DFT results

r2SCAN predicts that HgAgSI(010) surface (P2_12_12_1) (7.6-Å-thick slab) has an electron affinity χ of 3.9 eV.

PBEsol gives a (11-20)-oriented film of Gd2O3 (thickness ≈ 7 Å) an electron affinity χ of 1.7 eV.

PBEsol gives BiGa4In(11-20) surface (P6/mmm) (7.1-Å-thick slab) a vacuum work function of 4.1 eV.

HISS predicts that W_Ca in cubic antiperovskite Ca3GeO (1 in every 24 substituted) (remark: doubtful: the moment doesn't fit the electron count, so bands are partly filled on this k-mesh) has a computed energy separation between the highest filled and lowest empty states of 0.000 eV, a net μ_spin per cell of 2.5 Bohr magnetons and a maximum atom-resolved spin moment of 1.627 Bohr magnetons.

r2SCAN+D3(BJ)-ATM predicts that ZnCa2O3(001) surface (Immm) (14.5-Å-thick slab) has a computed bandgap energy of 1.8 eV.

PBEsol gives AlSr6Sb2 (P-62m) an a of 8.617 Å, a c-axis lattice parameter of 5.082 Å, a density of 4.046 g/cc, a mean NN distance of 3.385 Å and a minimum nearest-neighbour distance of 3.277 Å.

PBEsol predicts that Fe_Pd (8-fold site) in Pd3CoSe6 (R-3) (1 in every 12 substituted) has a DOS near EF (about ±0.4 eV) of 0.585 states/eV per atom, a spin polarisation near the Fermi level of -4.70 %, a net μ_spin per cell of 1.915 Bohr magnetons and a maximum atom-resolved spin moment of 1.857 Bohr magnetons.

MACE-MPA-0 (machine-learned potential) predicts that ordered Hf0.2Zr0.8Zn (P4/mmm) (remark: without LO-TO splitting) has a top zone-centre optical mode of 186 cm-1.